DFT results

K5BaTaP4 (space group Cc) was studied in hybrid DFT (HSE06), where its calculated least direct gap equals 1.96 eV, its calculated band gap with spin-orbit coupling equals 1.89 eV, its density equals 2.97 g/cm³ and its energy above competing phases equals -50 meV/atom.
Within DFT (r2SCAN), NbTa4Si3 (space group No. 140) is found to have a density of 11.85 g/cm³, an energy above competing phases of 59 meV/atom, a cohesive energy of 7.16 eV/atom and a states at Fermi level of 0.44 per eV per atom.
hollandite-type MnO2 was studied in r2SCAN+U (on a learned potential's structures, which DFT didn't relax again where its forces were small, with any size correction from that potential's own relaxations), where its migration barrier for interstitial Cu along the easiest path equals 0.362 eV.
Within DFT (r2SCAN), CrPm16Se7O48 (space group No. 2) is found to have a volume of 13 Å³ per atom.
Within r2SCAN+rVV10, the Pt4BaGe2 (100) surface (space group No. 136) is found to have a surface energy of 1.0 J/m².
MoW12Al7O48 (space group No. 1) was studied in hybrid DFT (HSE06), where its calculated band gap equals 3.0 eV.
the In3Ir2Sc3 (11-21) surface (space group No. 189) was studied in DFT (r2SCAN), where its surface energy equals 1.2 J/m².
Within PBE0, Sm2As4O9 (space group No. 2) (remark: 4f levels left out) is found to have a calculated band gap of 5.2 eV.